{"compound": "SiO2 on Si0.75Ge0.25(110) strained to Si", "system": "mean line of the regular Ge atoms inside the Si0.75Ge0.25 in a stack", "method": "r2SCAN ΔSCF on HSE06 geometries", "remark": "one small model of the interface", "Ge 2p XPS chemical shift relative to the free GeH4 molecule (solid referred to the valence band edge of Si0.75Ge0.25, molecule to the vacuum level) [eV]": -7.80}